DFT results

- ZnAl5S8 (space group F-43m, no. 216), sulfur-site selenium (next to 3 Al and 1 Zn), 1 in 32: WC (remark: doubtful) DOS near E_F (about ±0.4 eV) 0.156 states/eV per atom